Q: What does PET-OMat-S (machine-learned potential) give for a neutral vacant Zr site (Va_Zr) in Sr₂ZrAlO₆ [Fm3̄m] (relative to the pure elements, supercell of 40 atoms)?
A: The defect formation energy is 15.3 eV.

Q: What does AM05 give for a neutral vacant Np site (Va_Np) in neptunium diarsenide [P4/nmm] (24-atom supercell, As-rich conditions) (remark: doubtful: it includes the strain energy of another functional's geometry)?
A: The defect formation energy is 2.1 eV.

Task: estimate the SevenNet-l3i5 (machine-learned potential) result for the neutral F interstitial (Fᵢ) in HfTiSe₄ [Imma] (relative to the pure elements, supercell of 24 atoms).
Answer: defect formation energy -0.9 eV

Q: What does PET-OMat-S (machine-learned potential) give for a neutral In-on-Sc antisite in InScN2 [Pmc21] (32-atom cell, from the pure elements)?
A: The defect formation energy is 3.6 eV.

Q: What does PBEsol give for a neutral vacant Si site (Va_Si) (site 12 of 13) in Sn₃Si₁₃ [Cm] (48-atom supercell, Si-rich conditions) (remark: doubtful: a label or description may not fit the structure that was computed)?
A: The defect formation energy is 0.9 eV.

Task: estimate the vdW-DF-cx result for a neutral vacant Au site (Va_Au) in AuCu₄ [C2/m] (30-atom supercell, Au-rich conditions) (remark: doubtful: it includes the strain energy of another functional's geometry).
Answer: defect formation energy 1.9 eV

Q: What does r2SCAN give for a neutral vacant Mo site (Va_Mo) in VRuMo₂O₁₀ [P4] (relative to the pure elements, supercell of 28 atoms)?
A: The defect formation energy is 8.6 eV.

Q: What does vdW-DF2 give for a neutral Au interstitial (Auᵢ) in LaYAuZn [P4mm] (relative to the pure elements, supercell of 32 atoms) (remark: doubtful: it includes the strain energy of another functional's geometry)?
A: The defect formation energy is 1.6 eV.

Q: What does r2SCAN give for a neutral C vacancy in Hf2CN [R3m] (28-atom cell, from the pure elements)?
A: The defect formation energy is 2.5 eV.

Task: estimate the revTPSS result for a neutral vacant Si site (Va_Si) (next to 1 C) in Si₇C₄Ge₃ [R3] (relative to the pure elements, supercell of 42 atoms) (remark: doubtful: it includes the strain energy of another functional's geometry).
Answer: defect formation energy 1.9 eV

Q: What does WC give for a neutral Sn-on-Cd antisite (Sn_Cd) in PbCdSn₂Se₄ [P2/m] (relative to the pure elements, supercell of 32 atoms) (remark: doubtful: it includes the strain energy of another functional's geometry)?
A: The defect formation energy is -0.1 eV.

Task: estimate the r2SCAN result for a neutral Rh vacancy (site 5 of 5) in CrFeRh14 [P4/mmm] (32-atom cell, from the pure elements) (remark: doubtful).
Answer: defect formation energy 2.0 eV

Q: What does HSE06 give for the neutral H interstitial (Hᵢ) in Hf₂ZrRhAu₂Al₃ [Amm2] (relative to the pure elements, supercell of 36 atoms) (remark: doubtful: it includes the strain energy of another functional's geometry)?
A: The defect formation energy is 0.1 eV.

Q: What does rVV10 give for a neutral Te vacancy (site 4 of 4) in ZrPtSe2Te2 [P3m1] (36-atom cell, from the pure elements)?
A: The defect formation energy is 1.5 eV.

Q: What does r²SCAN+rVV10 give for a neutral Nb vacancy in VNbCSn [P-6m2] (32-atom cell, from the pure elements) (remark: doubtful: it includes the strain energy of another functional's geometry)?
A: The defect formation energy is 2.7 eV.

Q: What does MS-B86bl give for a neutral vacant Hf site (Va_Hf) in HfZrAl₄ [F4̄3m] (relative to the pure elements, supercell of 24 atoms)?
A: The defect formation energy is 2.8 eV.

Task: estimate the HSE06 result for a neutral Ga vacancy in Ti5InGa2 [I4/mcm] (32-atom cell, from the pure elements) (remark: doubtful: it includes the strain energy of another functional's geometry).
Answer: defect formation energy 2.1 eV

Q: What does r²SCAN+rVV10 give for a neutral vacant O site (Va_O) (next to 2 Sn and 1 Zn) in Sn₂ZnO₃ [Pmn2₁] (relative to the pure elements, supercell of 24 atoms)?
A: The defect formation energy is 3.7 eV.

Q: What does HSE06 give for a neutral Ca vacancy (13-fold site) in SrCa3Zn2 [P4mm] (24-atom cell, from the pure elements) (remark: doubtful: it includes the strain energy of another functional's geometry)?
A: The defect formation energy is 1.5 eV.

Q: What does r2SCAN give for a neutral Ba interstitial (Baᵢ) in Ba₂SrPd₉ [C2/m] (relative to the pure elements, supercell of 36 atoms)?
A: The defect formation energy is 1.7 eV.

Q: What does MACE-MPA-0 (machine-learned potential) give for a neutral vacant Ir site (Va_Ir) in Ru₂IrCuAl₄ [P4/mmm] (relative to the pure elements, supercell of 32 atoms)?
A: The defect formation energy is 2.1 eV.

Task: estimate the r2SCAN result for a neutral vacant O site (Va_O) in Rb₃OI [P6₃/mmc] (relative to the pure elements, supercell of 30 atoms).
Answer: defect formation energy 4.4 eV

Q: What does LDA give for a neutral vacant S site (Va_S) (site 1 of 3) in Mg₂Zn₃S₅ [I4̄m2] (relative to the pure elements, supercell of 50 atoms) (remark: doubtful: it includes the strain energy of another functional's geometry)?
A: The defect formation energy is 4.3 eV.

Task: estimate the vdW-DF-cx result for a neutral vacant In site (Va_In) (site 2 of 2) in ScInAlN₃ [P2/m] (relative to the pure elements, supercell of 48 atoms) (remark: doubtful: it includes the strain energy of another functional's geometry).
Answer: defect formation energy 4.3 eV